Simulation summary

According to vdW-DF-cx, Fe6IrRh2Au3 in C2/m (remark: doubtful: it includes the strain energy of another functional's geometry) has a ΔE_mix vs. P4/mmm Fe2RhAu and P4/mmm Fe2IrAu of -0.935 meV per atom.